r²SCAN run on cubic Pa3HfCo4Sn4 (space group P-43m) finished: lowest principal value of ρ_e-ph at 300 K from the r2SCAN functional = 106.83 μΩ·cm, resistivity anisotropy ρ_max/ρ_min (r2SCAN) = 1, r2SCAN electron-phonon resistivity at 77 K in the Ziman approximation = 20.15 μΩ·cm, r2SCAN phonon-limited TCR at 300 K = 0.35 % per K, τ_Drude (300 K, r2SCAN) = 10.6 fs, intraband plasma energy at the r2SCAN level = 2.08 eV
r²SCAN run on LiPt2Be (space group Fm-3m) finished: lowest principal value of ρ_e-ph at 300 K from the r2SCAN functional = 2.69 μΩ·cm, resistivity anisotropy ρ_max/ρ_min (r2SCAN) = 1, r2SCAN electron-phonon resistivity at 77 K in the Ziman approximation = 0.39 μΩ·cm, r2SCAN phonon-limited TCR at 300 K = 0.40 % per K, τ_Drude (300 K, r2SCAN) = 30.0 fs, intraband plasma energy at the r2SCAN level = 7.79 eV
r²SCAN run on hexagonal LaCuSi (space group P6_3/mmc) finished: lowest principal value of ρ_e-ph at 300 K from the r2SCAN functional = 36.75 μΩ·cm
r²SCAN run on Y3AlBr3 (space group Pm-3m) finished: lowest principal value of ρ_e-ph at 300 K from the r2SCAN functional = 29.34 μΩ·cm, resistivity anisotropy ρ_max/ρ_min (r2SCAN) = 1, phonon-limited electrical resistivity at 77 K from the Ziman formula = 4.82 μΩ·cm, r2SCAN phonon-limited TCR at 300 K = 0.36 % per K, τ_Drude (300 K, r2SCAN) = 21.0 fs, intraband plasma energy at the r2SCAN level = 2.82 eV
r²SCAN run on tetragonal BaMg2Si2 (space group I4/mmm) finished: lowest principal value of ρ_e-ph at 300 K from the r2SCAN functional = 59.71 μΩ·cm, resistivity anisotropy ρ_max/ρ_min (r2SCAN) = 1.34, r2SCAN electron-phonon resistivity at 77 K in the Ziman approximation = 8.98 μΩ·cm, temperature coefficient of resistivity (TCR) due to electron-phonon scattering at 300 K = 0.37 % per K, τ_Drude (300 K, r2SCAN) = 19.6 fs, intraband plasma energy at the r2SCAN level = 1.96 eV
r²SCAN run on CaRhN (space group P42/mmc) finished: lowest principal value of ρ_e-ph at 300 K from the r2SCAN functional = 8.39 μΩ·cm, resistivity anisotropy ρ_max/ρ_min (r2SCAN) = 5.68, r2SCAN electron-phonon resistivity at 77 K in the Ziman approximation = 1.86 μΩ·cm, temperature coefficient of resistivity (TCR) due to electron-phonon scattering at 300 K = 0.401 % per K, τ_Drude (300 K, r2SCAN) = 14.4 fs, intraband plasma energy at the r2SCAN level = 5.42 eV
r²SCAN run on tetragonal LiOsAl2 (space group P4/mmm) finished: lowest principal value of ρ_e-ph at 300 K from the r2SCAN functional = 14.97 μΩ·cm, resistivity anisotropy ρ_max/ρ_min (r2SCAN) = 1.15, r2SCAN electron-phonon resistivity at 77 K in the Ziman approximation = 2.06 μΩ·cm, r2SCAN phonon-limited TCR at 300 K = 0.39 % per K, τ_Drude (300 K, r2SCAN) = 17.1 fs, intraband plasma energy at the r2SCAN level = 4.18 eV
r²SCAN run on CsCl-type NiAl finished: lowest principal value of ρ_e-ph at 300 K from the r2SCAN functional = 5.48 μΩ·cm, resistivity anisotropy ρ_max/ρ_min (r2SCAN) = 1, phonon-limited electrical resistivity at 77 K from the Ziman formula = 0.76 μΩ·cm, r2SCAN phonon-limited TCR at 300 K = 0.37 % per K, τ_Drude (300 K, r2SCAN) = 16.8 fs, intraband plasma energy at the r2SCAN level = 7.30 eV
r²SCAN run on KRh2As2 (space group I4/mmm) finished: lowest principal value of ρ_e-ph at 300 K from the r2SCAN functional = 16.84 μΩ·cm, resistivity anisotropy ρ_max/ρ_min (r2SCAN) = 8.57, phonon-limited electrical resistivity at 77 K from the Ziman formula = 3.87 μΩ·cm, r2SCAN phonon-limited TCR at 300 K = 0.36 % per K, τ_Drude (300 K, r2SCAN) = 17.7 fs, intraband plasma energy at the r2SCAN level = 3.40 eV
r²SCAN run on Nb2BAs (space group P63/mmc) finished: lowest principal value of ρ_e-ph at 300 K from the r2SCAN functional = 20.33 μΩ·cm, resistivity anisotropy ρ_max/ρ_min (r2SCAN) = 2.21, r2SCAN electron-phonon resistivity at 77 K in the Ziman approximation = 2.96 μΩ·cm, r2SCAN phonon-limited TCR at 300 K = 0.43 % per K, τ_Drude (300 K, r2SCAN) = 15.8 fs, intraband plasma energy at the r2SCAN level = 3.11 eV
r²SCAN run on hexagonal NbP (space group P-6m2) finished: lowest principal value of ρ_e-ph at 300 K from the r2SCAN functional = 14.54 μΩ·cm, resistivity anisotropy ρ_max/ρ_min (r2SCAN) = 2.2, phonon-limited electrical resistivity at 77 K from the Ziman formula = 1.82 μΩ·cm, r2SCAN phonon-limited TCR at 300 K = 0.42 % per K, τ_Drude (300 K, r2SCAN) = 44.5 fs, intraband plasma energy at the r2SCAN level = 2.19 eV
r²SCAN run on Na2PtH2 (space group Immm) finished: lowest principal value of ρ_e-ph at 300 K from the r2SCAN functional = 4.22 μΩ·cm, resistivity anisotropy ρ_max/ρ_min (r2SCAN) = 52.10, r2SCAN electron-phonon resistivity at 77 K in the Ziman approximation = 1.76 μΩ·cm, r2SCAN phonon-limited TCR at 300 K = 0.388 % per K, τ_Drude(300 K) = 28.4 fs, intraband plasma energy at the r2SCAN level = 4.38 eV